With r2SCAN, we obtain for La2YMg3 (No. 123) a ΔHf of -0.11 eV per atom.
With r2SCAN, we obtain for Li3PaTi4O12 (No. 204) a ΔHf of -3.15 eV per atom.
With r²SCAN+U, we obtain for Sr4CoIr3O12 (No. 2) a ΔHf of -1.96 eV per atom.
Calculations on KCuP3O9 (P1) with r²SCAN+U yield a ΔHf of -2.25 eV per atom.
Calculations on Fe3Zn4 (No. 139) with r2SCAN yield a ΔHf of 0.01 eV per atom.
With r²SCAN+rVV10, we obtain for RbLiCuBr4 (P-1) a ΔHf of -1.21 eV per atom.
With r2SCAN, we obtain for Mg2Ni2Ge3 (C2/m) a ΔHf of -0.22 eV per atom.
Calculations on SrInGe (No. 194) with r2SCAN yield a ΔHf of -0.58 eV per atom.
With r2SCAN, we obtain for ScMnAu4 (No. 123) a ΔHf of -0.57 eV per atom.
Calculations on Cs2NpO2F4 (No. 12) with r2SCAN yield a ΔHf of -3.25 eV per atom.
Calculations on NbMnPt2 (No. 123) with r2SCAN yield a ΔHf of -0.62 eV per atom.
With r²SCAN+rVV10, we obtain for FrK2I3 (No. 164) a ΔHf of -1.68 eV per atom.
Calculations on SrRhIrSn2 (P4/nmm) with r2SCAN yield a ΔHf of -0.62 eV per atom.
With r2SCAN, we obtain for La5Ga2P (Pnma) a ΔHf of -0.78 eV per atom.
Calculations on V2Sn (No. 139) with r2SCAN yield a ΔHf of -0.17 eV per atom.
Calculations on Ba3AuGa (Fmmm) with r2SCAN yield a ΔHf of -0.49 eV per atom.
With r2SCAN, we obtain for Tl3Sc(PO4)2 (No. 164) a ΔHf of -2.29 eV per atom.
Calculations on Fr4ZnSb2 (R-3m) with r²SCAN+rVV10 yield a ΔHf of -0.53 eV per atom.
Calculations on Ac2ZnCrO6 (No. 123) with r²SCAN+U yield a ΔHf of -2.91 eV per atom.
With r2SCAN, we obtain for NaLiLa2Ti4O12 (P1) a ΔHf of -3.32 eV per atom.
Calculations on Ca2AgSn2 (P4/mbm) with r2SCAN yield a ΔHf of -0.54 eV per atom.
With r²SCAN+U, we obtain for Sr2FeZrO6 (No. 123) a ΔHf of -2.91 eV per atom.
With r2SCAN, we obtain for Rb2Pu3IrO12 (C2) a ΔHf of -2.25 eV per atom.
With r²SCAN+rVV10, we obtain for Ba2TiTe4 (P21/m) a ΔHf of -1.53 eV per atom.